- hydrogen interstitial (H_i) in a-InGaZnO₄ quenched at a rate of 3 K/ps, N = 168 atoms, sample 4: r2SCAN meta-GGA (remark: a learned potential made the glass; not checked against measurements; the RPA puts such levels lower in energy) position of the (+1/-1) defect level below the bottom of the conduction band (energetically most favourable site for each charge, hydride centres only at -1) -1.10 eV